First-principles data

| crystal | space group | case | functional | remark | result |
|---|---|---|---|---|---|
| CdBeSi2N4 | I-4 | - | r²SCAN | - | formation enthalpy -0.9 eV per atom |
| La16Al13 | P-62m | - | r²SCAN | the magnetic order is undecided | net magnetization 0.0 μ_B/atom |
| LiCo2Ni8 | C2/m | - | r2SCAN+DMFT at 600 K with a fixed double counting | - | magnetic-ion share of the DMFT DOS at the gap edge where that share is smaller (0 if gapless or if a wide band sets the gap) 0.00 %; mean long-time local moment on cobalt in dynamical mean-field theory 0.90 μ_B |
| CePd2Al2 | P4/nmm | - | r²SCAN | - | computed band-gap energy 0.0 eV |
| Y3CoO6 | Cmc21 | - | r²SCAN | - | net magnetization 0.4 μ_B/atom |
| Ba3SiO5 | I4/mcm | gap: HSE06, wavelength: 589, thickness: 500 | r2SCAN with independent particles and HSE06's gap, at long wavelengths | - | independent-particle refractive index in the long-wavelength limit 1.84; Δn(ω→0) in the IPA 0.008 |
| Pb2O3 (lead sesquioxide) | P2_1/c | - | G0W0@r2SCAN (with r2SCAN's spin-orbit coupling added) | - | minimum vertical band gap from one-shot GW with spin-orbit coupling 2.31 eV; computed difference between the direct and fundamental band gaps (G0W0+SOC) 0.09 eV |
| UMoO5 | Pcca | - | r2SCAN+U | - | density 7.04 g cm⁻³; E_hull (compound itself excluded from the hull) -16 meV per atom |
| CaWO4 | P2/c | - | HSE06 | - | computed band-gap energy 5.0 eV |
| Ba(BF4)F | Pmn21 | - | diffusion Monte Carlo on cohesion (with LDA's fixed nodes, against r2SCAN) | - | cohesive energy correction ΔE_coh from diffusion quantum Monte Carlo -0.06 eV per atom |
| Na2TeO4 | Pbcn | - | HSE06 | - | computed band-gap energy 3.9 eV |
| Nb3Co2Si | Fd-3m | - | r²SCAN | - | formation enthalpy -0.3 eV per atom |